amorphous Al2O3 with a surface OH density of 7.2 nm⁻²
functional: HSE06 ΔSCF on r²SCAN+rVV10 geometries
remark: one small patch, and a learned potential made the glass; the surface is metastable, as it has a lower form; its calibration, in a metal, may not carry over
core-level Al 2p3/2 binding energy (interior line, about 5 Å deep, from the vacuum level, calibrated to one measured line): 79.16 eV